DFT results

w-boron nitride, at 2.5 GPa by HSE06@PBE -> calculated energy band gap 6.55 eV [experiment: BN (hexagonal, P63/mmc) at ambient pressure: band gap 5.97 eV (bulk)]